Computed values

Q: What does r2SCAN give for Zn substituting for Al at the Σ3 (111)[1-10] symmetric tilt grain boundary in CsCl-type NiAl (1.76 solute atoms per nm²) (remark: not checked against measurements; the solute's site lies off the boundary plane)?
A: The segregation energy from the same sort of site in bulk NiAl (negative if bound) (most stable site) is 0.01 eV.